{"compound": "LiTiWO5", "space_group": "#38", "system": "uniaxial strain ∥ [001]: -1.5%", "method": "GGA-PBE", "remark": "doubtful", "density of states within about 0.4 eV of the Fermi level [states/eV per atom]": 0.302}
{"compound": "Co4B3", "space_group": "#15", "method": "GGA-PBEsol", "density of states within about 0.4 eV of the Fermi level [states/eV per atom]": 0.958, "spin polarisation near the Fermi level [%]": -20.70, "largest spin moment on one atom [μB]": 0.275}
{"compound": "KNi2In9", "space_group": "#191", "system": "biaxially strained by -2% in the (11-20) plane", "method": "GGA-PBEsol", "density of states within about 0.4 eV of the Fermi level [states/eV per atom]": 0.351, "energy relative to the unstrained cell [meV/atom]": 5.550, "mean in-plane stress, positive in tension [GPa]": -1.781}
{"compound": "Hf3NbO8", "space_group": "#221", "system": "under 4.5 GPa", "method": "TPSS", "remark": "doubtful: the average over energy may be far from the value at the Fermi level itself, and can even change the other way", "density of states within about 0.4 eV of the Fermi level [states/eV per atom]": 0.326}
{"compound": "Nb3W3C5", "space_group": "#8", "system": "biaxially strained by +0.8% in the (001) plane", "method": "GGA-PBEsol", "density of states within about 0.4 eV of the Fermi level [states/eV per atom]": 0.406}
{"compound": "SnSi2Ge3", "space_group": "#8", "method": "GGA-PBEsol", "density of states within about 0.4 eV of the Fermi level [states/eV per atom]": 0.088, "energy relative to the Cm order with 44% unlike pairs [meV/atom]": 4.302}
{"compound": "VFe6Co5", "space_group": "#65", "method": "optB88-vdW", "remark": "doubtful", "density of states within about 0.4 eV of the Fermi level [states/eV per atom]": 0.904, "spin polarisation near the Fermi level [%]": -49.95, "largest spin moment on one atom [μB]": 2.710}
{"compound": "HfNbCN", "space_group": "R3m", "method": "r2SCAN+D3(BJ)", "density of states within about 0.4 eV of the Fermi level [states/eV per atom]": 0.315}
{"compound": "WGeSi", "space_group": "#8", "system": "uniaxial strain ∥ [001]: -1.6%", "method": "GGA-PBE", "density of states within about 0.4 eV of the Fermi level [states/eV per atom]": 0.191}
{"compound": "MnSe", "space_group": "R-3m", "system": "on the lattice of MnS", "method": "GGA-PBEsol", "density of states within about 0.4 eV of the Fermi level [states/eV per atom]": 0.389, "largest spin moment on one atom [μB]": 3.791}
{"compound": "NbMo3Se8", "space_group": "#25", "system": "-2.25% (001) biaxial strain, out-of-plane dimension fixed", "method": "r2SCAN+D3(BJ)", "remark": "doubtful", "density of states within about 0.4 eV of the Fermi level [states/eV per atom]": 0.259}
{"compound": "Fe4AsPCl2", "space_group": "#99", "system": "biaxially strained by +3% in the (001) plane", "method": "DFT-LDA", "density of states within about 0.4 eV of the Fermi level [states/eV per atom]": 0.794, "spin polarisation near the Fermi level [%]": -19.08, "largest spin moment on one atom [μB]": 2.208}